First-principles data

Task: estimate the PBEsol (partly with r2SCAN force constants) + T-matrix and Boltzmann transport result for boron substituting for oxygen in cubic indium oxide (q = +5, B relaxed off-site to a vacancy–interstitial-like geometry, no electron–phonon scattering, defect density 1e20 cm⁻³) (remark: the same calculation in r2SCAN missed its lab check on dopants that give free carriers; the defect's scattering is probably a little low).
Answer: lattice thermal conductivity at 200 K 11.5 W/(m K), lattice thermal conductivity at 400 K 6.48 W/(m K) and lattice thermal conductivity at 600 K 4.77 W/(m K)